DFT results

Task: estimate the PBEsol result for ScAlPAs (space group Pmm2).
Answer: lowest optical phonon frequency at Γ (imaginary shown as negative) 75.75 cm-1

Task: estimate the PBE result for AgScF4 (space group R-3m).
Answer: lowest optical phonon frequency at Γ (imaginary shown as negative) 84.90 cm-1